[r2SCAN] cubic calcium hexafluorotitanate [Fm-3m, cubic]: shear modulus = 26 GPa, Young's modulus = 68 GPa
[r²SCAN+rVV10] cubic magnesium palladium telluride MgPdTe(110) [F-43m, cubic]: surface energy = 0.8 J/m2